At the GGA-PBEsol level, a single Ag adatom at a B step (with a triangular microfacet) of Cu(111) (remark: the same calculation in r2SCAN+rVV10 missed its lab check on barriers) shows an upper-terrace surface diffusion activation energy, hop mechanism of 0.044 eV, a ledge diffusion barrier, hopping at the foot of the step of 0.316 eV, an Ea for step descent by hopping (initial state at the upper step edge) of 0.446 eV, an EES (hopping), descent saddle relative to terrace saddle of 0.395 eV, an interlayer diffusion barrier by the exchange (push-out) mechanism, from the upper step edge of 0.291 eV and a Schwoebel barrier for exchange at the step edge (descent saddle less terrace saddle) of 0.240 eV.
At the RPBE level, an isolated Rh adatom at an Al-alloyed A-type step edge on Rh(111) (Al in alternate edge sites) (remark: the same calculation in r2SCAN+rVV10 missed its lab check on barriers; the added element's arrangement is assumed) shows an upper-terrace surface diffusion activation energy, hop mechanism of 0.148 eV, a ledge diffusion barrier, hopping at the foot of the step of 0.783 eV, an Ea for step descent by hopping (initial state at the upper step edge) of 0.691 eV, an EES (hopping), descent saddle relative to terrace saddle of 0.200 eV, an interlayer diffusion barrier by the exchange (push-out) mechanism, from the upper step edge of 0.346 eV and a Schwoebel barrier for exchange at the step edge (descent saddle less terrace saddle) of -0.146 eV.
According to r2SCAN+rVV10, an isolated Ir adatom at an Sb-alloyed A-type step edge on Ir(111) (Sb in alternate edge sites) (remark: this method missed its lab check on barriers; the adatom is metastable, as it's lower once it enters or rearranges the surface; it may sink or react before it hops; the added element's arrangement is assumed) has an upper-terrace surface diffusion activation energy, hop mechanism of 0.293 eV, a ledge diffusion barrier, hopping at the foot of the step of 0.863 eV, an Ea for step descent by hopping (initial state at the upper step edge) of 0.911 eV, an EES (hopping), descent saddle relative to terrace saddle of 0.596 eV, an interlayer diffusion barrier by the exchange (push-out) mechanism, from the upper step edge of 0.192 eV and a Schwoebel barrier for exchange at the step edge (descent saddle less terrace saddle) of -0.123 eV.
At the RPBE level, a single Ru adatom at a B step (with a triangular microfacet) of Ru(0001), with Ti in every third edge site (remark: the same calculation in r2SCAN+rVV10 missed its lab check on barriers; the adatom is metastable, as it's lower once it enters or rearranges the surface; functionals disagree on its spin; the added element's arrangement is assumed) shows an upper-terrace surface diffusion activation energy, hop mechanism of 0.723 eV, a ledge diffusion barrier, hopping at the foot of the step of 0.489 eV, an Ea for step descent by hopping (initial state at the upper step edge) of 0.936 eV, an EES (hopping), descent saddle relative to terrace saddle of 0.161 eV, an interlayer diffusion barrier by the exchange (push-out) mechanism, from the upper step edge of 0.304 eV and a Schwoebel barrier for exchange at the step edge (descent saddle less terrace saddle) of -0.471 eV.